Simulation summary

[r²SCAN] ZrPbO4 (I41/a), (110) surface, 7.4 Å film: electron affinity (EA) = 5.28 eV
[HSE06] CdSnO3 (Pnma), (100) surface, 11.2 Å film: electron affinity (EA) = 4.81 eV
[r²SCAN] ordered Ga₀.₅Al₀.₅P (R3̄m, rhombohedral), (112̄0) facet, t_film = 3.8 Å: electron affinity (EA) = 4.41 eV
[HSE06] NpSeO₅, neptunium-site scandium in a sheet, site fraction 1/4: electron affinity (EA) = 6.08 eV
[r²SCAN] K₂NiCl₄ (I4/mmm, tetragonal), (100) facet, t_film = 11.8 Å: electron affinity (EA) = 4.87 eV
[rev-vdW-DF2] CdCl₂ (R3̄m, rhombohedral), sheet, 2-layer slab: electron affinity (EA) = 4.51 eV
[HSE06+D3] ordered Hf₀.₈Zr₀.₂SSe (Cm, monoclinic), sheet, 2-layer slab (remark: doubtful): electron affinity (EA) = 4.85 eV
[r²SCAN] Na₃LiWO₅ (P1̄, triclinic), (110) facet, t_film = 8.7 Å: electron affinity (EA) = 1.34 eV